DFT results

hexagonal TiAuZn (P-6m2, No. 187) by r2SCAN meta-GGA → electrons per atom (filled shells, Ti 3d) 3.0, band centre from the Fermi level (filled shells, Ti 3d) -1.62 eV, electrons per atom (filled shells, Au 5d) 9.6, band centre from the Fermi level (filled shells, Au 5d) -5.23 eV, electrons per atom (filled shells, Zn 3d) 9.9, band centre from the Fermi level (filled shells, Zn 3d) -7.51 eV
Y4GaSbTe2 (P2/m) by r²SCAN+rVV10 → electrons per atom (filled shells, Sb 5s) 1.5, band centre from the Fermi level (filled shells, Sb 5s) -9.56 eV, electrons per atom (filled shells, Sb 5p) 3.9, band centre from the Fermi level (filled shells, Sb 5p) -2.60 eV, electrons per atom (filled shells, Te 5s) 1.6, band centre from the Fermi level (filled shells, Te 5s) -12.14 eV
Cs3Y3NpSe8 (R-3m) by r²SCAN+rVV10 → electrons per atom (filled shells, Se 4p) 4.8, band centre from the valence band top (filled shells, Se 4p) -1.55 eV
cubic Cu2IrGa (F-43m, No. 216) by r2SCAN meta-GGA → electrons per atom (filled shells, Cu 3d) 9.7, band centre from the Fermi level (filled shells, Cu 3d) -3.21 eV, electrons per atom (filled shells, Ir 5d) 8.3, band centre from the Fermi level (filled shells, Ir 5d) -2.95 eV, electrons per atom (filled shells, Ga 4s) 1.2, band centre from the Fermi level (filled shells, Ga 4s) -7.83 eV